Computed values

MgRh2Ge (space group I4/mmm) by r²SCAN => D_calc 9.05 g/cm^3, energy above the lowest-energy combination of other phases 10 meV atom⁻¹, cohesive energy 4.75 eV per atom, DOS(E_F) 0.34 per eV per atom
H in W with 10 ppm vacancies at 500 °C by PBE with harmonic solubility and trapping => base-10 logarithm of the apparent Sieverts coefficient in mol/(m³ Pa^½) -2.93
CuGaSnSe4 (space group I-4) by HSE06 => theoretical minimum direct energy gap 1.41 eV
K7AgSc8Cl16F16 (space group Fmm2) by r²SCAN => shear modulus 18 GPa, Young's modulus E 43 GPa
Al2V2Re2O15 (space group R-3m) by the Bethe-Salpeter equation (on r2SCAN's bands) => BSE binding energy of the lowest singlet exciton 1.574 eV, energy offset ΔE of the lowest optically bright exciton from the lowest singlet state 399 meV, total oscillator strength per unit volume of the lowest-energy bright exciton 0.17 per nm³, f_osc (first bright exciton, optimal polarization) 0.3 per nm³, E(S_1) − E(T_1) 343.9 meV
Pb in Ir at 745 °C and −0.3 GPa by PBEsol barriers and modes in the five-frequency model (remark: positive pressure is hydrostatic tension) => log₁₀[D_solute/(cm² s⁻¹)] -22.26
tetragonal Na3SbS4 (space group P-42_1c) by HSE06 => theoretical minimum direct energy gap 3.10 eV
NdRhSi (space group P2_13) by r²SCAN (remark: 4f moments left out) => magnetic moment 0.00 Bohr magnetons per atom